Calculated properties

Task: estimate the r2SCAN meta-GGA result for the MoPd5(10-10) surface (P-62m, #189) (8.3 Å film).
Answer: average distance from each atom to its closest neighbor 2.690 Å, film thickness t from the outermost nuclear positions 6.804 Å and smallest interatomic separation 2.660 Å

Q: What does r2SCAN meta-GGA give for the La2AuGe(110) surface (Fm-3m, #225) (5.3 Å film)?
A: The average distance from each atom to its closest neighbor is 3.081 Å, the film thickness t from the outermost nuclear positions is 2.758 Å and the smallest interatomic separation is 3.051 Å.

Q: What does r2SCAN meta-GGA give for the Sc3Ru2Pt(101) surface (P4/mmm, #123) (12.2 Å film)?
A: The average distance from each atom to its closest neighbor is 2.675 Å, the film thickness t from the outermost nuclear positions is 10.90 Å and the smallest interatomic separation is 2.523 Å.

Task: estimate the DFT (PBEsol) result for a slab cut parallel to the (110) plane of MgRu2Al3 (about 9 Å thick (on the ordered crystal's own axes), with In for the outermost Al).
Answer: average distance from each atom to its closest neighbor 2.582 Å, geometric thickness (center to center of the outermost atoms) 7.323 Å and distance from a substituent to the closest unsubstituted atom of the slab 2.648 Å

Q: What does DFT (PBEsol) give for the (001) surface of Mn5Fe2 (C2/c) (12.5 Å film) (remark: doubtful)?
A: The average distance from each atom to its closest neighbor is 2.361 Å, the film thickness t from the outermost nuclear positions is 11.96 Å and the smallest interatomic separation is 2.330 Å.

Task: estimate the r2SCAN meta-GGA result for the Ag4Cu3Al(11-20) surface (R3m, #160) (4.2 Å film).
Answer: average distance from each atom to its closest neighbor 2.568 Å, film thickness t from the outermost nuclear positions 2.927 Å and smallest interatomic separation 2.314 Å

Q: What does r2SCAN meta-GGA give for the SrAuIn(100) surface (Pnma, #62) (7.7 Å film)?
A: The average distance from each atom to its closest neighbor is 2.919 Å, the film thickness t from the outermost nuclear positions is 7.199 Å and the smallest interatomic separation is 2.719 Å.

Task: estimate the r2SCAN meta-GGA result for the (11-20) surface of LaYGa2Al2 (P-3m1) (8.6 Å film).
Answer: average distance from each atom to its closest neighbor 2.713 Å, film thickness t from the outermost nuclear positions 6.664 Å and smallest interatomic separation 2.468 Å

Q: What does DFT (PBEsol) give for a slab cut parallel to the (001) plane of RuNiSi (about 10 Å thick (on the ordered crystal's own axes), with Co for the outermost Ni)?
A: The average distance from each atom to its closest neighbor is 2.328 Å, the geometric thickness (center to center of the outermost atoms) is 9.417 Å and the distance from a substituent to the closest unsubstituted atom of the slab is 2.215 Å.

Q: What does DFT (PBEsol) give for the (110) surface of TiMnCoGe (F-43m) (8.1 Å film)?
A: The average distance from each atom to its closest neighbor is 2.430 Å, the film thickness t from the outermost nuclear positions is 6.318 Å and the smallest interatomic separation is 2.371 Å.

Q: What does r2SCAN meta-GGA give for the (110) surface of Zr5Mo (P4/mmm) (4.7 Å film)?
A: The average distance from each atom to its closest neighbor is 2.800 Å, the film thickness t from the outermost nuclear positions is 2.273 Å and the smallest interatomic separation is 2.669 Å.

Task: estimate the r2SCAN meta-GGA result for the Nb3Al2(100) surface (P4/mbm, #127) (7.0 Å film).
Answer: average distance from each atom to its closest neighbor 2.626 Å, film thickness t from the outermost nuclear positions 5.696 Å and smallest interatomic separation 2.560 Å

Task: estimate the HSE06 hybrid DFT result for the (100) surface of BiInO3 (Pna21) (6.0 Å film).
Answer: average distance from each atom to its closest neighbor 2.079 Å, film thickness t from the outermost nuclear positions 5.494 Å and smallest interatomic separation 1.996 Å

Q: What does r2SCAN meta-GGA give for the (001) surface of V (Fd-3m) (8.0 Å film)?
A: The average distance from each atom to its closest neighbor is 2.370 Å, the film thickness t from the outermost nuclear positions is 6.754 Å and the smallest interatomic separation is 1.968 Å.

Q: What does r2SCAN meta-GGA give for the BaLaCuS3(010) surface (P21/m, #11) (6.1 Å film)?
A: The average distance from each atom to its closest neighbor is 2.549 Å, the film thickness t from the outermost nuclear positions is 4.736 Å and the smallest interatomic separation is 2.228 Å.

Task: estimate the r2SCAN meta-GGA result for the HfCo2B2(100) surface (I4/mmm, #139) (3.4 Å film).
Answer: average distance from each atom to its closest neighbor 1.977 Å, film thickness t from the outermost nuclear positions 1.818 Å and smallest interatomic separation 1.776 Å